near-interface nitrogen interstitial in SiO2/Si(001) model 2, d = 1.3 Å into Si from interface 1, 3-fold Si coordination for q = +1, 3-fold for q = -1 by HSE06 (remark: one site in one model; includes a wider rearrangement of the stack; the defect moves or rebonds away from this site; this method missed its lab check) → ε(+1/-1) − E_VBM, Si 0.83 eV, thermodynamic transition level (+1/-1), energy below the conduction band minimum of Si 0.30 eV, ε(+1/-1) − E_VBM, a-SiO2 4.59 eV, (+1/-1) charge transition level below the CBM of amorphous SiO2 2.88 eV